Within r²SCAN, Cl$_{S}$–Vac$_{W}$ in 2H-WS$_{2}$ is found to have a binding energy E$_{b}$ (> 0 is attractive) for Cl$_{S}$[+] + Vac$_{W}$[-] -> (Cl$_{S}$-Vac$_{W}$)[0] of 1.77 eV, a binding energy E$_{b}$ (> 0 is attractive) for Cl$_{S}$[+] + Vac$_{W}$[2-] -> (Cl$_{S}$-Vac$_{W}$)[-] of 2.25 eV and a binding energy E$_{b}$ (> 0 is attractive) for Cl$_{S}$[0] + Vac$_{W}$[2-] -> (Cl$_{S}$-Vac$_{W}$)[2-] of 2.44 eV.
Within RPA+ on r2SCAN's orbitals, Mo$_{i}$ migration in ZnO (q = +3, unpaired electrons: 3) (remark: In r2SCAN a form with the displaced host atom further from the guest, or the host further rearranged, lies up to 0.2 eV below the lowest compact form; this method missed its lab check) is found to have a migration barrier in the (0 0 1) plane of 1.24 eV.
Within r²SCAN, Hf as a dilute alloying solute in cubic Ni$_{20}$Ga$_{3}$B$_{6}$ (Fm-3m) (remark: it replaces Ga) is found to have a solution energy referenced to the solute chemical potential at saturation of 0.01 eV and a volume change of 4.6 Å³ per solute atom.
The (111) face of cubic Ba$_{3}$InO (Pm-3m) (top layer O, then Ba$_{3}$In) was studied in r2SCAN+rVV10, where its workfunction equals 2.55 eV.
The (100) face of orthorhombic ZrIrSi (Pnma) (top layer Zr, then Ir) was studied in r²SCAN, where its workfunction equals 2.63 eV.
Within r²SCAN, orthorhombic SrSbF$_{5}$ (Pbcm) is found to have a computed energy band gap of 5.32 eV.
Within HSE, the (100) face of cubic GeAs$_{4}$S$_{8}$ (F-43m) (top layer As$_{2}$S$_{4}$, then Ge, from the bulk band edges) is found to have an electron affinity of 4.32 eV.
Within r2SCAN with HSE06 band edges, the point defect Cl$_{S}$ in tetragonal SrCuSF (P4/nmm) (growth conditions most conducive to defect formation) is found to have a formation energy E$_{f}$ of the defect with charge +1 for a Fermi level at the top of the valence band of 0.45 eV, a formation energy E$_{f}$ of the defect with charge 0 for a Fermi level at the top of the valence band of 3.03 eV and a formation energy E$_{f}$ of the defect with charge -1 for a Fermi level at the top of the valence band of 4.91 eV.
As as a dilute alloying solute in C40 TaGe$_{2}$ was studied in r²SCAN (remark: it replaces Ge; with a chemical potential of 0.0 eV for the replaced atom), where its heat of solution with respect to the pure elemental solute equals 0.08 eV.
Within r2SCAN with HSE06 band edges, the point defect O$_{P}$ in trigonal AlGeP (P3m1) (Wyckoff 1c, x = 2/3, y = 1/3, z = 0.41) is found to have an emission bandwidth at room temperature for electron capture by a center of charge 0 of 0.33 eV.
Within r2SCAN with HSE06 band edges, the point defect Ce$_{Y}$ in tetragonal YPS$_{4}$ (I4$_{1}$/acd) (Wyckoff position 8b at (0, 0.25, 0.12)) is found to have an emission bandwidth at room temperature for electron capture by a center of charge +1 of 0.34 eV.
The point defect F$_{O}$ in cubic Sc$_{2}$O$_{3}$ was studied in HSE, where its PL FWHM (300 K, hole capture, initial charge 0) equals 0.69 eV.
Within HSE, F$_{O}$–Mg$_{Ti}$ in rutile TiO$_{2}$ (P4$_{2}$/mnm) (remark: sensitive to the host's soft mode; shallow levels aren't counted) is found to have a q$_{min}$ (most negative stable charge) of -1 e.
Within r²SCAN, the (001) face of orthorhombic HoCoGa (Pnma) (top layer Ho, then Ga) is found to have a mean in-plane tensile surface stress of 1.7 N/m.
The point defect Vac$_{O}$[0] in cubic Sr$_{6}$ZrO$_{8}$ (Fm-3m) (24e (0.21, 0, 0), O-rich environment) was studied in r²SCAN, where its energy of formation equals 6.82 eV.
The (10-11) face of rhombohedral Ca$_{2}$MnPt$_{3}$ (R-3m) (top layer a half-occupied layer of Pt, then Ca) was studied in r²SCAN, where its workfunction equals 2.97 eV.
Within r²SCAN, the (111) face of monoclinic CoIr$_{3}$ (C2/m) (top layer CoIr$_{3}$, then CoIr$_{3}$) is found to have a mean in-plane tensile surface stress of 3.6 N/m.
The (001) face of monoclinic SrBiO$_{3}$ (top layer 2 O, then 2 Bi, from the bulk band edges) was studied in HSE, where its electron affinity equals 3.92 eV.
The (100) face of orthorhombic YPd$_{2}$Ge (Pnma) (top layer Y, then Ge) was studied in r²SCAN, where its mean in-plane tensile surface stress equals 1.8 N/m.
The point defect As$_{Al}$ in WZ AlAs was studied in DD-RSH-CAM (remark: further charges may be stable), where its (2+/+) charge transition level above the VBM equals 0.67 eV, its (2+/+) charge transition level below the CBM equals 1.86 eV, its (+/0) charge transition level above the VBM equals 1.11 eV, its (+/0) charge transition level below the CBM equals 1.43 eV, its (0/2-) charge transition level above the VBM equals 2.28 eV and its (0/2-) charge transition level below the CBM equals 0.26 eV.
Within r²SCAN, the (001) surface of Mg5ZrPd6 (Immm) (ending in Mg2Pd2 over MgZrPd2) is found to have a surface energy per unit area of 1.11 J/m2.
Within r2SCAN with HSE06 band edges, the point defect Cr$_{Ga}$ in orthorhombic La$_{3}$GaO$_{6}$ (Cmc2$_{1}$) is found to have a no-phonon line energy for hole trapping by the defect in charge state 0 of 3.44 eV, a lattice relaxation energy for hole capture by the 0 charge state of 1.25 eV, a ⟨ħω⟩ (h⁺ capture, initial q = 0) of 68 meV, a Huang–Rhys factor (lower bound) for hole capture in the 0 charge state of 18.4, a classical energy barrier for hole capture by multiphonon emission at charge 0 of 0.95 eV and a luminescence peak if a centre of charge 0 captures a hole radiatively of 2.18 eV.
The (110) face of cubic ordered In$_{0.25}$Al$_{0.75}$Sb (P-43m) (top layer Al$_{2}$Sb$_{2}$, then InAlSb$_{2}$, from the bulk band edges) was studied in HSE, where its electron affinity equals 3.66 eV.
Within r2SCAN+rVV10, the (0001) face of trigonal Sb$_{2}$Se (P-3m1) (top layer Sb, then Sb and Se) is found to have a surface energy per unit area of 0.24 J/m2.